First-principles data

hydroxylated α-cristobalite SiO₂(101) (4.9 single silanols/nm²), reaction O-[C3H9Si]* + MoCl5 → O-MoCl4* + [C3H9Si]Cl at a full inhibitor layer of (dimethylamino)trimethylsilane (bound by SiMe3(NMe2) + H* → SiC3H9* + C2H7N; 2.5 per nm²), supercell area 1.63 nm², p_gas = 10 Pa by transition-state theory on optB88-vdW//r2SCAN+rVV10 (remark: not checked against measurements; a higher saddle may lie on the way; with estimated vibrations) -> base-10 logarithm of the per-site net rate in s⁻¹ at 250 °C, assuming no competing reactions -26.4, base-10 logarithm of the per-site net rate in s⁻¹ at 400 °C, assuming no competing reactions -20.9, base-10 logarithm of the per-site net rate in s⁻¹ at 550 °C, assuming no competing reactions -17.5
clean TiN(100), reaction C2H5S2* → C2H4 + HS* + S* at a full inhibitor layer of 1,2-ethanedithiol (bound by ethanedithiol → C2H5S2* + ½ H2; 3.4 per nm²), lateral cell area: 1.78 nm² by transition-state theory on rev-vdW-DF2//r2SCAN+rVV10 (remark: r2SCAN+rVV10 missed its lab check on layers' densities and losses; a structure isn't fully relaxed; faster ways of decomposing weren't searched; other bonds change too; the product can fall back, so it assumes a further step that takes 1 s; the products may lie far above their lowest places; the reference surface relaxed to a lower form; with estimated vibrations) -> base-10 logarithm of the per-site net rate in s⁻¹ at 150 °C, assuming no competing reactions -4.5, base-10 logarithm of the per-site net rate in s⁻¹ at 250 °C, assuming no competing reactions -2.9, base-10 logarithm of the per-site net rate in s⁻¹ at 350 °C, assuming no competing reactions -2.2, base-10 logarithm of the per-site net rate in s⁻¹ at 450 °C, assuming no competing reactions -1.8
chlorinated m-HfO₂(-111) (2.3 terminal Cl/nm², 6.9 bridging Cl/nm²), reaction Cl* + RuO4 → RuO4Cl* (bound by one of its O in the place of that Cl), supercell area 1.31 nm², p_gas = 10 Pa by transition-state theory on optB88-vdW//r2SCAN+rVV10 (remark: r2SCAN+rVV10 missed its lab check on sticking probabilities; includes the strain of a crowded layer; the product can fall back, so it assumes a further step that takes 1 s) -> base-10 logarithm of the per-site net rate in s⁻¹ at 150 °C, assuming no competing reactions -19.0, base-10 logarithm of the per-site net rate in s⁻¹ at 250 °C, assuming no competing reactions -17.7, base-10 logarithm of the per-site net rate in s⁻¹ at 350 °C, assuming no competing reactions -16.8, base-10 logarithm of the per-site net rate in s⁻¹ at 450 °C, assuming no competing reactions -16.1
clean (0001) surface of ruthenium, reaction Hf(NMe2)4 → C8H23HfN4* + H* (by C-H scission; Hf(NMe2)4 = tetrakis(dimethylamido)hafnium) at a full inhibitor layer of pentanenitrile (bound by BuCN → C5H8N* + ½ H2; 2.5 per nm²), less one molecule per cell,, supercell area 1.57 nm², p_gas = 10 Pa by transition-state theory on optB88-vdW//r2SCAN+rVV10 (remark: not checked against measurements; a higher saddle may lie on the way; an unconfirmed saddle; assumes that the H is carried off; no path to this product was searched; with estimated vibrations) -> base-10 logarithm of the per-site net rate in s⁻¹ at 150 °C, assuming no competing reactions 4.1, base-10 logarithm of the per-site net rate in s⁻¹ at 250 °C, assuming no competing reactions 4.1, base-10 logarithm of the per-site net rate in s⁻¹ at 350 °C, assuming no competing reactions 4.0
bare Cu(111), reaction [C5H7N2]* + Ru(tmm)(CO)3 → [C5H7N2]Ru(tmm)(CO)2* + CO (Ru(tmm)(CO)3 = tricarbonyl(trimethylenemethane)ruthenium) at a full inhibitor layer of 1,3-dimethylimidazol-2-ylidene (bound by IMe → C5H7N2* + ½ H2; 3.4 per nm²), less one molecule per cell,, 1.48 nm² cell, gas at 10 Pa by transition-state theory on optB88-vdW//r2SCAN+rVV10 (remark: not checked against measurements; from a constrained structure, not a true saddle; the final products' energy is unknown; with estimated vibrations) -> base-10 logarithm of the per-site net rate in s⁻¹ at 150 °C, assuming no competing reactions -33.1, base-10 logarithm of the per-site net rate in s⁻¹ at 250 °C, assuming no competing reactions -27.0, base-10 logarithm of the per-site net rate in s⁻¹ at 350 °C, assuming no competing reactions -22.8
bare W(110), reaction [C4H9S]* + Hf(MeCp)2Me2 → Me* + [C4H9S]Hf(MeCp)2Me (Hf(MeCp)2Me2 = dimethylbis(methylcyclopentadienyl)hafnium) at a full inhibitor layer of butanethiol (bound by BuSH → C4H9S* + ½ H2; 6.1 per nm²), 1.48 nm² cell, gas at 10 Pa by transition-state theory on r2SCAN+rVV10 (remark: not checked against measurements; a structure isn't fully relaxed; an inhibitor lifts off the surface, over an unknown barrier; from a constrained structure, not a true saddle; the final products' energy is unknown; with estimated vibrations) -> base-10 logarithm of the per-site net rate in s⁻¹ at 150 °C, assuming no competing reactions -56.6, base-10 logarithm of the per-site net rate in s⁻¹ at 250 °C, assuming no competing reactions -46.4, base-10 logarithm of the per-site net rate in s⁻¹ at 350 °C, assuming no competing reactions -39.5